Calculated properties

Compound	System	Functional	Remark	Result
hydroxylated monoclinic HfO₂(1̄11) surface (2.3 terminal OH/nm², 2.3 bridging OH/nm²)	Se atom (in HSe; bonded to H, and to Hf of the surface; accepting an H bond from O) of reacted H2Se (split into HSe (on Hf) and H (on O)), surface coverage 0.76 nm⁻²	PBEsol ΔSCF on r2SCAN+rVV10 geometries	its lab check passed, but had no case like this; its calibration, in a metal, may not carry over; other products may be lower	Se 3d5/2 binding energy (referenced to the vacuum level of the adsorbate-free surface, calibrated to one measured line) 58.83 eV
clean CoSi₂(111) surface with Si–Co–Si trilayer termination	Se atom (bonded to 2 H, and to Co of the surface) of intact adsorbed H2Se, surface coverage 0.91 nm⁻²	PBEsol ΔSCF on r2SCAN+rVV10 geometries	its lab check passed, but had no case like this; its calibration, in a metal, may not carry over; at best metastable, as a reacted form is lower	Se 3d5/2 binding energy (referenced to the Fermi level, calibrated to one measured line) 55.84 eV
β-Si₃N₄(0001) surface with 6.0 NH₂ and 6.0 NH groups per nm²	Se atom (in HSe, which has no bond to the surface; bonded to H; accepting 4 H bonds from N) of reacted H2Se (split into HSe (with no bond to the surface) and H (on N)), surface coverage 0.67 nm⁻²	HSE06 ΔSCF on r2SCAN+rVV10 geometries	its lab check passed, but had no case like this; its calibration, in a metal, may not carry over; other products may be lower	Se 3d5/2 binding energy (referenced to the vacuum level of the adsorbate-free surface, calibrated to one measured line) 56.91 eV
clean (110)-oriented NiAl surface	Se atom (bonded to 2 H, and to Ni of the surface) of intact adsorbed H2Se, surface coverage 1.08 nm⁻²	RPBE ΔSCF on r2SCAN+rVV10 geometries	its lab check passed, but had no case like this; its calibration, in a metal, may not carry over; at best metastable, as a reacted form is lower	Se 3d5/2 binding energy (referenced to the Fermi level, calibrated to one measured line) 56.01 eV